First-principles data

At the r2SCAN+rVV10 shifted to the HSE06 gap level, CsSb (P2₁2₁2₁) shows a direct absorption onset at α = 10 μm⁻¹ of 1.94 eV.

According to r2SCAN with HSE06 band edges, a cadmium self-interstitial in ordered Hg₀.₅Cd₀.₅O (C2/m) (remark: further charges may be stable; The perfect crystal gains by a distortion that a defect or a carrier set off in the larger supercell, so it is probably unstable at 0 K, and these numbers are for the undistorted form) has a trap level E_t − E_v (+2/+1) of 1.24 eV and a trap depth E_c − E_t (+2/+1) of 0.69 eV.

At the r2SCAN with HSE06 band edges level, a tungsten substitutional on tantalum in Ba₂LaO₆Ta (P2₁/c) (remark: further charges may be stable) shows a zero-phonon line (ZPL) for hole capture at q = 0 of 4.01 eV, a Franck–Condon relaxation energy on hole trapping by the 0 charge state of 0.95 eV, a mean phonon energy of the q → q + 1 hole-capture transition with q = 0 of 82 meV, a free-to-bound emission peak (radiative hole capture, initial q = 0) of 3.06 eV and a luminescence band width at room temperature for capture of a hole by the defect with charge 0 of 0.68 eV.

According to r2SCAN+SOC, TlP5 (Pmc21) (remark: The undoped crystal's own electrons and holes change the coefficient by 10 μV/K or more up to 10¹⁸ per cm³ at 900 K, and the second set's often at heavier doping and lower temperature too. Those values hang on the gap, and on giving electrons and holes the same relaxation time. r2SCAN usually makes a gap too narrow. HSE06 gives these bands a gap of 1.67 eV) has a σ/τ at zero doping and T = 600 K of 2e-05 ×10¹⁸ per Ω m s.

According to r2SCAN+SOC, In5S5Br (Pmn21) has an intrinsic a-axis thermopower at 600 K of -427 μV K⁻¹, an intrinsic b-axis thermopower at 600 K of -561 μV K⁻¹ and an intrinsic Seebeck coefficient along the c axis at 600 K of 210 μV K⁻¹.

According to DFT (r2SCAN), LaPRh (I4₁md) has a 1D u_rms(La) at 298 K of 0.087 Å, a 1D u_rms(Rh) at 298 K of 0.088 Å and a 1D u_rms(P) at 298 K of 0.086 Å.

At the DFT (r2SCAN) level, Er₃Ge₁₃Os₄ (Pm3̄n) shows an EFG tensor eigenvalue V_zz for Os of 2.83 ×10²¹ V/m², an electric field gradient asymmetry η at the osmium nucleus of 0.00, a magnitude of the Os quadrupole coupling constant of 58.9 MHz and a highest NQR transition frequency for Os of 29.5 MHz.

According to DFT (r2SCAN), LaAu2Ge (P63/mmc) has a magnitude of the Au quadrupole coupling constant of 40.4 MHz and a highest NQR transition frequency for Au of 20.2 MHz.

At the DFT (r2SCAN) level, 193Ir Mössbauer spectroscopy of Ca₃Ge₁₃Ir₄ (Pm3̄n) shows a quadrupolar splitting for Ir of 1.37 mm/s, an EFG tensor eigenvalue V_zz for Ir of 8.86 ×10²¹ V/m² and an electric field gradient asymmetry η at the iridium nucleus of 0.00.

At the DFT (r2SCAN) level, Cu₃IrSn₄Sr₂ (P4̄m2) shows a magnitude of the Ir quadrupole coupling constant of 61.8 MHz and a highest NQR transition frequency for Ir of 30.9 MHz.

According to r2SCAN+rVV10, PtSnTe₄ (P2/m) has an EFG tensor eigenvalue V_zz for Pt of 4.76 ×10²¹ V/m², an electric field gradient asymmetry η at the platinum nucleus of 0.52, an EFG tensor eigenvalue V_zz for Sn of -5.84 ×10²¹ V/m² and an electric field gradient asymmetry η at the tin nucleus of 0.65.

At the r2SCAN+rVV10 level, Y₃Al₅O₁₂(110)/cubic CdS(110) shows an ideal work of separation (W_sep) of 1.11 J/m^2 and a potential step due to the interface dipole of -0.98 eV.